At the r2SCAN level, an In atom (neighbours O at 2.06, 2.10, 2.13, 2.18 and 2.29 Å; H at 2.18 Å; nearest metal Zn at 3.16 Å; 2.18 Å from the defect) at interstitial H (charge 0; as H on metal; nearest metals Zn at 1.7 Å, In at 2.2 Å, Zn at 2.5 Å, Ga at 2.8 Å and In at 3.1 Å) in amorphous InGaZnO4 of low density (5.24 g/cm³) (remark: a learned potential made the glass; the structure isn't a minimum in HSE06; this form is never the stable one in HSE06) shows an integrated s spin density within the atom's PAW sphere of -0.004 electrons, a p spin population ρ$_p$ inside the atom's PAW sphere of -0.001 electrons and a l = 2 spin population in the atom's PAW augmentation sphere of 0.009 electrons.

At the r2SCAN level, a Ga atom (neighbours O at 1.85, 1.86, 1.88 and 1.89 Å; nearest metal Ga at 2.95 Å; 5.09 Å from the defect) at an O vacancy holding one H (charge 0; as H on metal; the missing O was bonded to 1 Ga and 3 Zn; nearest metals Zn at 1.5 Å, Ga at 2.1 Å, Zn at 2.6 Å, Zn at 3.1 Å and Ga at 3.2 Å) in amorphous multicomponent oxide with In, Ga and Zn cations in a mole ratio of 1:3:6 (remark: a learned potential made the glass; this form is never the stable one in HSE06) shows an integrated s spin density within the atom's PAW sphere of 0.001 electrons, a p spin population ρ$_p$ inside the atom's PAW sphere of 0.000 electrons and a l = 2 spin population in the atom's PAW augmentation sphere of 0.001 electrons.

At the HSE06 on r2SCAN geometries level, an In atom (neighbours O at 2.15, 2.17, 2.21, 2.30, 2.42, 2.46 and 2.58 Å; nearest metal In at 3.08 Å; 4.04 Å from the defect) at an O vacancy (charge +1; the missing O was bonded to 4 In; nearest metals In at 1.9 Å, In at 2.1 Å, In at 2.3 Å, In at 2.5 Å and Ga at 3.4 Å) in amorphous In-Ga-O with In:Ga = 2:1 (remark: a learned potential made the glass; it may ionize in a larger cell; this form is never the stable one in HSE06) shows an integrated s spin density within the atom's PAW sphere of 0.006 electrons, a p spin population ρ$_p$ inside the atom's PAW sphere of 0.000 electrons and a l = 2 spin population in the atom's PAW augmentation sphere of 0.000 electrons.

According to LAK on r2SCAN geometries, a Zn atom (neighbours O at 1.86, 1.96 and 2.02 Å; nearest metal Zn at 2.99 Å; 2.1 Å from the defect) at an O vacancy (charge +1; the missing O was bonded to 1 Ga and 3 Zn; nearest metals Zn at 1.9 Å, Zn at 1.9 Å, Ga at 2.0 Å, Zn at 2.1 Å and Zn at 3.7 Å) in amorphous Ga-Zn oxide (Ga:Zn = 1:1) (remark: a learned potential made the glass; this form is never the stable one in HSE06) has an integrated s spin density within the atom's PAW sphere of 0.007 electrons, a p spin population ρ$_p$ inside the atom's PAW sphere of 0.015 electrons and a l = 2 spin population in the atom's PAW augmentation sphere of 0.012 electrons.

At the LAK on r2SCAN geometries level, an O atom (neighbours Ga at 1.85 Å (which has 4 O), Zn at 1.94 Å (4 O), In at 2.31 Å (7 O), In at 2.48 Å (6 O); 2.56 Å from the defect) at interstitial H (charge 0; as H on metal; nearest metals Zn at 1.7 Å, Zn at 2.8 Å, Ga at 2.9 Å, In at 3.2 Å and In at 3.3 Å) in amorphous multicomponent oxide with In, Ga and Zn cations in a mole ratio of 2:1:2 (remark: a learned potential made the glass; the structure isn't a minimum in HSE06; this form is never the stable one in HSE06) shows an integrated s spin density within the atom's PAW sphere of 0.004 electrons and a p spin population ρ$_p$ inside the atom's PAW sphere of 0.095 electrons.

According to HSE06 on r2SCAN geometries, an In atom (neighbours O at 2.16, 2.20, 2.21, 2.24, 2.32 and 2.34 Å; nearest metal Ga at 3.06 Å; 2.68 Å from the defect) at an O vacancy holding one H (charge 0; as H on metal; the missing O was bonded to 1 In and 2 Ga; nearest metals In at 1.7 Å, Ga at 1.8 Å, In at 2.7 Å, Ga at 2.8 Å and Ga at 3.3 Å) in amorphous In-Ga-Zn oxide (In:Ga:Zn = 1:2:1) (remark: a learned potential made the glass; it may ionize in a larger cell; this form is never the stable one in HSE06) has an integrated s spin density within the atom's PAW sphere of 0.005 electrons, a p spin population ρ$_p$ inside the atom's PAW sphere of 0.000 electrons and a l = 2 spin population in the atom's PAW augmentation sphere of 0.000 electrons.

According to r2SCAN, an In atom (neighbours O at 2.03, 2.08, 2.09 and 2.54 Å; nearest metal Ga at 3.05 Å; 1.94 Å from the defect) with the most spin in its sphere at an O vacancy (charge +1; the missing O was bonded to 2 In and 2 Zn; nearest metals In at 1.9 Å, Zn at 2.2 Å, In at 2.3 Å, Zn at 2.6 Å and In at 3.4 Å) in amorphous In-Ga-Zn oxide (In:Ga:Zn = 4:2:3) (remark: a learned potential made the glass; this form is never the stable one in HSE06) has an integrated s spin density within the atom's PAW sphere of 0.080 electrons, a p spin population ρ$_p$ inside the atom's PAW sphere of 0.072 electrons and a l = 2 spin population in the atom's PAW augmentation sphere of 0.006 electrons.

According to HSE06 on r2SCAN geometries, an O atom (neighbours Ga at 1.85 Å (which has 4 O), Zn at 1.93 Å (3 O), Zn at 2.23 Å (4 O), In at 2.37 Å (5 O); 3.3 Å from the defect) at an O vacancy (charge +1; the missing O was bonded to 4 Zn; nearest metals Zn at 1.9 Å, Zn at 1.9 Å, Zn at 2.7 Å, Zn at 2.7 Å and Zn at 3.4 Å) in amorphous multicomponent oxide with In, Ga and Zn cations in a mole ratio of 1:1:4 (remark: a learned potential made the glass; it may ionize in a larger cell; this form is never the stable one in HSE06) has an integrated s spin density within the atom's PAW sphere of 0.004 electrons and a p spin population ρ$_p$ inside the atom's PAW sphere of 0.038 electrons.

According to r2SCAN, an O atom (neighbours Zn at 1.95 Å (which has 4 O), In at 2.16 Å (5 O), In at 2.17 Å (5 O); 3.26 Å from the defect) at an O vacancy holding one H (charge 0; as H on metal; the missing O was bonded to 1 In, 1 Ga and 2 Zn; nearest metals In at 2.0 Å, In at 2.0 Å, Zn at 2.1 Å, Ga at 2.6 Å and Zn at 3.3 Å) in amorphous multicomponent oxide with In, Ga and Zn cations in a mole ratio of 1:1:2 (remark: a learned potential made the glass; it may ionize in a larger cell; this form is never the stable one in HSE06) has an integrated s spin density within the atom's PAW sphere of 0.009 electrons and a p spin population ρ$_p$ inside the atom's PAW sphere of 0.040 electrons.

At the HSE06 on r2SCAN geometries level, an O atom (neighbours Ga at 1.84 Å (which has 3 O), In at 2.06 Å (6 O), Zn at 2.10 Å (5 O); 3.15 Å from the defect) at an O vacancy (charge +1; the missing O was bonded to 2 In and 2 Ga; nearest metals Ga at 1.9 Å, In at 2.3 Å, Ga at 2.5 Å, In at 2.8 Å and In at 3.6 Å) in amorphous multicomponent oxide with In, Ga and Zn cations in a mole ratio of 2:3:1 (remark: a learned potential made the glass; it may ionize in a larger cell; this form is never the stable one in HSE06) shows an integrated s spin density within the atom's PAW sphere of 0.005 electrons and a p spin population ρ$_p$ inside the atom's PAW sphere of 0.048 electrons.

According to LAK on r2SCAN geometries, an O atom (neighbours In at 2.04 Å (which has 3 O), In at 2.10 Å (5 O), In at 2.27 Å (5 O); 3.08 Å from the defect) at an O vacancy (charge +1; the missing O was bonded to 4 In; nearest metals In at 1.9 Å, In at 2.2 Å, In at 2.2 Å, In at 2.7 Å and In at 4.0 Å) in In$_2$O$_3$ in the amorphous phase (remark: a learned potential made the glass; it may ionize in a larger cell; this form is never the stable one in HSE06) has an integrated s spin density within the atom's PAW sphere of 0.004 electrons and a p spin population ρ$_p$ inside the atom's PAW sphere of 0.054 electrons.

At the r2SCAN level, a Zn atom (neighbours O at 1.90, 1.92 and 1.96 Å; nearest metal In at 2.86 Å; 3.41 Å from the defect) at an O vacancy holding one H (charge 0; as H on metal; the missing O was bonded to 4 Zn; nearest metals Zn at 1.7 Å, Zn at 1.8 Å, Zn at 2.3 Å, Zn at 3.2 Å and Zn at 3.4 Å) in amorphous In-Zn-O with In:Zn = 1:2 (remark: a learned potential made the glass; this form is never the stable one in HSE06) shows an integrated s spin density within the atom's PAW sphere of -0.005 electrons, a p spin population ρ$_p$ inside the atom's PAW sphere of -0.001 electrons and a l = 2 spin population in the atom's PAW augmentation sphere of 0.018 electrons.